Calculated properties

| Crystal | Symmetry | System | Functional | Result |
|---|---|---|---|---|
| MgTiNi2Sb2 | I-42d | electrons | HSE06 with spin–orbit coupling | S (600 K, doping 1e+18 cm⁻³) -392 uV/K; S (600 K, doping 1e+19 cm⁻³) -465 uV/K; S (600 K, doping 1e+20 cm⁻³) -276 uV/K; S (600 K, doping 1e+21 cm⁻³) -113 uV/K |
| Zn2MnTe3 | Cc | - | r2SCAN+rVV10 and PBEsol+U | frequency of the strongest IR mode 177 1/cm; intensity of the strongest infrared line 168 km/mol; total infrared intensity 790 km/mol; frequency of the highest polar LO mode 212 1/cm |